DFT results

| compound | space group | case | method | remark | result |
|---|---|---|---|---|---|
| BiAsTe$_{3}$ | No. 11 | - | HISS | - | calculated band gap E$_{g}$ 0.91 eV |
| Ti3WMo2B4 | Amm2 | neutral H interstitial, 30-atom cell | PBEsol | - | density of states N(E) averaged over approximately E$_{F}$ ± 0.4 eV 0.337 states/eV per atom |
| IrSn | P-3m1 | Zn substituting for Sn, 1 in 18 | sX-LDA | - | density of states N(E) averaged over approximately E$_{F}$ ± 0.4 eV 0.307 states/eV per atom |
| Si$_{6}$CGe$_{5}$ | No. 21 | - | r2SCAN | - | lattice constant a 5.349 angstrom; b 15.94 angstrom; unit-cell parameter c 5.350 angstrom |
| Co$_{4}$PdNi | No. 156 | - | SOGGA | doubtful: it includes the strain energy of another functional's geometry | formation enthalpy 0.06 eV atom⁻¹ |
| MgHgZnS$_{3}$ | No. 44 | (100) slab, 7.9 Å film | HSE06 | - | electron affinity χ 3.87 eV |
| AgInBi | No. 216 | (110) slab, 12.0 Å film | r2SCAN | - | E$_{vac}$ − E$_{F}$ 4.27 eV |
| Ir$_{3}$RhIn$_{4}$ | No. 139 | neutral indium-on-iridium antisite defect (14-fold site), 32-atom cell | r2SCAN | - | average outward displacement of the defect's nearest neighbors 0.045 angstrom; largest displacement magnitude among host-lattice atoms 0.148 angstrom |
| Au4In2Sb | R-3m | (10-11) surface, 12.5 Å film | PBEsol | - | density of states N(E) averaged over approximately E$_{F}$ ± 0.2 eV 0.378 states/eV per atom |
| Pt2CuZn | I4/mmm | (100) surface, 5.9 Å film | PBEsol | - | E$_{vac}$ − E$_{F}$ 5.18 eV |
| Ti$_{8}$PbSi$_{3}$N$_{4}$ | No. 166 | - | MACE-MPA-0 (machine-learned potential) | - | V/N 13.3 A^3/atom |
| AgC$_{4}$N$_{3}$ | No. 46 | chlorine incorporated on the nitrogen sublattice (site 2 of 2), 1 in 12 | GW (G0W0@r2SCAN) | - | calculated largest gap near E$_{F}$ 3.840 eV; calculated energy separation between the highest filled and lowest empty states 3.840 eV |
| Y5Bi4Se | I4/m | - | LDA | - | density of states N(E) averaged over approximately E$_{F}$ ± 0.2 eV 0.249 states/eV per atom |
| Cd$_{4}$AsSe$_{2}$I | No. 82 | - | PET-OMat-S (machine-learned potential) | - | V/N 32.4 A^3/atom |
| In$_{2}$SiS$_{2}$Se | No. 2 | - | rVV10 | - | calculated band gap E$_{g}$ 1.23 eV |
| ordered Sr$_{0.5}$Ca$_{0.5}$MoO$_{4}$ | No. 119 | neutral oxygen monovacancy (site 2 of 2), 36-atom cell | r2SCAN | - | average outward displacement of the defect's nearest neighbors 0.121 angstrom; largest displacement magnitude among host-lattice atoms 0.302 angstrom |